| Formula | System | Theory | Remark | ΔE_ads relative to the clean surface (positive = weaker adsorption) [eV] |
|---|---|---|---|---|
| H2 adsorbed on Rh(111) with an F precoverage of 11.9 nm⁻² | cell cross-section 1.01 nm^2 | rev-vdW-DF2 | this method missed its lab check on clean surfaces; it may split as it lands | 0.14 |
| atomic I adsorbed on Ni/Si-terminated NiSi(111) precovered with 1.9 acac per nm² | 1.54 nm² cell, acac: acetylacetonate | r2SCAN+rVV10//rev-vdW-DF2 | the same calculation in rev-vdW-DF2 missed its lab check on clean surfaces; the clean surface's cell may differ in width | -0.01 |
| (CH3)2NNH2 on ruthenium(0001) with a Me-amd precoverage of 3.1 per nm² | 1.59 nm² cell, Me-amd: N,N'-dimethylacetamidinate | rev-vdW-DF2 | this method missed its lab check on clean surfaces; the clean surface's cell may differ in width | 1.46 |
| CHOH adsorbed on Mo(110) precovered with 2.3 (EtCp) per nm² | 1.75 nm² cell | optB88-vdW//rev-vdW-DF2 | the same calculation in rev-vdW-DF2 missed its lab check on clean surfaces; an adsorbed state may be short-lived; the clean surface's cell may differ in width | 0.22 |
| NH2(ads) on Ir(111) precovered with cyclopentadienyl (Cp) groups at 1.9 per nm² | cell cross-section 1.61 nm^2 | RPBE//rev-vdW-DF2 | the same calculation in rev-vdW-DF2 missed its lab check on clean surfaces; the layer rearranges into a lower form than its reference; the clean surface's cell may differ in width | 0.32 |
| Si2Cl6 adsorbed on Si-terminated CoSi2(111) precovered with 2.7 Me-amd per nm² | 1.49 nm² cell, Me-amd: N,N'-dimethylacetamidinate | optB88-vdW//rev-vdW-DF2 | the same calculation in rev-vdW-DF2 missed its lab check on clean surfaces; the layer has a lower arrangement that the search missed; the clean surface's cell may differ in width | -0.14 |